DFT results

| crystal | space group | case | method | remark | result |
|---|---|---|---|---|---|
| cubic Hf2FeIr | #225 | - | BEEF-vdW | - | density of states within about 0.4 eV of the Fermi energy 0.522 states/eV per atom; spin polarization ratio near the Fermi energy 44.10 %; highest spin moment of any atom 1.361 μ_B |
| monoclinic Pd8Au2Te | #12 | (100)-oriented surface, 20.6 Å thick film | BLYP | - | density of states within about 0.2 eV of the Fermi energy 0.745 states/eV per atom |
| trigonal CsVMo2O8 | #164 | - | r2SCAN meta-GGA | doubtful: the run may have ended in a false, metastable or unconverged electronic or spin state | computed Eg 0.00 eV |
| Pt3In | P63/mmc | - | DFT (PBEsol) | - | density of states within about 0.4 eV of the Fermi energy 0.664 states/eV per atom |
| CsTlO2 | R-3m | (11-20) surface, 7.1 Å film | MVS | - | EA 1.92 eV |
| orthorhombic TiAu2Zn2 | #63 | (001)-oriented surface, 4.3 Å thick film | r2SCAN meta-GGA | - | E_vac − EF 4.48 eV |
| tetragonal RhCo2Al3 | #123 | (110)-oriented surface, 4.1 Å thick film | DFT (PBEsol) | - | density of states within about 0.2 eV of the Fermi energy 1.266 states/eV per atom; spin polarization ratio near the Fermi energy -53.41 %; highest spin moment of any atom 0.706 μ_B |
| orthorhombic CaTiN2 | #59 | (100)-oriented surface, 7.2 Å thick film | r2SCAN+rVV10 | - | computed Eg 1.81 eV |
| Ti2ZnN | P63/mmc | - | optB88-vdW | - | density of states within about 0.4 eV of the Fermi energy 0.573 states/eV per atom |
| MnNi3Zn2 | P-3m1 | (10-10) surface, 7.0 Å film | DFT (PBEsol) | - | average nearest-neighbor distance 2.387 angstrom; film thickness measured between the outermost atomic centers 5.631 angstrom; shortest nearest-neighbor distance 2.283 angstrom |
| hexagonal Pd2Ni12Ge7 | #174 | - | r2SCAN meta-GGA | - | density of states within about 0.4 eV of the Fermi energy 0.412 states/eV per atom |
| YbRh2 | Fd-3m | neutral Rh-on-Yb antisite, 24-atom cell | r2SCAN meta-GGA | doubtful; 4f moments left out | total spin magnetic moment of the cell 2.762 μ_B |